Simulation summary

Crystal & Symmetry & Theory & Remark & Enthalpy of mixing ΔH$_{mix}$ from the Cmmm end members Fe$_5$Ni$_7$ and Pd$_5$Ni$_7$ [meV/atom] \\
\hline
Ni$_7$Pd$_4$Fe & P2/m, #10 & DFT-HSE06 & doubtful: it includes the strain energy of another functional's geometry & -24.93 \\